Computed values

* AlN, Co interstitial: DD-RSH-CAM (remark: a lower state may be missing; less sure for a partly filled d or f shell; a charge may not be stable; this method missed its lab check) transition level ε(+1/-2) measured from the VBM 6.25 eV, transition level ε(+1/-2) measured down from the CBM 0.15 eV
* monoclinic ZrO2, Co-on-Zr substitution, net magnetization 4 μB (q = -1), 3 μB (q = -2): DD-r2SCAN transition level ε(-1/-2) measured from the VBM 2.42 eV, transition level ε(-1/-2) measured down from the CBM 3.59 eV